Computed values

Within hybrid DFT (HSE06), polar orthorhombic (Pca21) Hf0.5Zr0.5O2 with Y on 12.5% of the cation sites and W on 6.25% of the cation sites (stress-free, one quasi-random Hf13Zr13Y4W2O64 cell, single domain, axis 1 the long one and 3 along the polarization as counted from fluorite) (remark: not checked against measurements) is found to have a piezoelectric constant d33 of -2.4 pm/V, a piezoelectric constant d31 of -7.8 pm/V, a piezoelectric constant d32 of -1.3 pm/V, a piezoelectric constant d15 of -6.6 pm/V, a piezoelectric constant d24 of 4.8 pm/V and a piezoelectric constant d33,f of a clamped film (along c) of -4.52 pm/V. the gas-phase dissociation Ta(O)Me → TaMe + O was studied in r²SCAN-D4//ωB97X-D3(BJ) (remark: not checked against measurements), where its bond dissociation energy at 0 K equals 8.39 eV. the F + W system (two neutral atoms in free space) (lowest state found, E(AB) − E(A) − E(B)) was studied in scalar-relativistic ωB97M-V (remark: not checked against measurements), where its interaction energy (0.5 Å apart) equals 967.6 eV, its interaction energy (0.6 Å apart) equals 523.9 eV and its interaction energy (0.7 Å apart) equals 289.4 eV. Within HSE06 on r²SCAN geometries, an O atom (bonded to 3 Ga; 3.20 Å from the defect) at interstitial H (charge -1; as a hydroxyl; nearest metals Ga at 2.4 Å, Ga at 2.7 Å, In at 2.7 Å, Ga at 2.9 Å and Ga at 3.6 Å) in amorphous indium gallium oxide with an atomic In:Ga ratio of 1:5 (remark: such values missed their lab check; a learned potential made the glass; metals trap two of the electrons, and in HSE06 such forms are almost never as stable as charge +1; includes a lasting rearrangement of the glass) is found to have a quadrupole coupling C_Q of ¹⁷O of 5.37 MHz. An O atom (neighbours Zn at 1.90 Å (which has 5 O), In at 2.01 Å (4 O), In at 2.03 Å (5 O)) in low-density a-InGaZnO4 (ρ = 4.75 g/cm³) (quenched sample no. 2, free of defects) was studied in LAK ΔSCF on r²SCAN geometries (remark: not checked against measurements; a learned potential made the glass), where its core-level O 1s binding-energy shift (relative to its element's mean in the defect-free film) equals -0.66 eV. Within rev-vdW-DF2, Mo-substitutional Sb in freestanding ML 2H-MoS2 (remark: not checked against measurements) is found to have a formation energy when neutral (from solid Sb and bcc Mo) of 5.68 eV. Within rev-vdW-DF2, the band of the antisymmetric Si-Cl stretch of Cl bonded to Si (one mode per cell) at the reacting site after the step SiH2Cl2(g) → SiHCl2* + H* (at two neighbouring top atoms (bare Si and bare Si)) on Si(111) slab with H atoms on the remaining surface sites (A_cell = 1.2 nm²) (remark: the product may have lower forms) is found to have a mean length of the stretching bonds of 2.072 Å. Within r²SCAN+rVV10, SiMe3(NMe2) adsorbed on bare Ge(100), with buckled dimers (p(2×2)) (coverage 0.78 per nm², intact) (remark: this method missed its lab check) is found to have an adsorption energy (negative if bound) of -1.45 eV.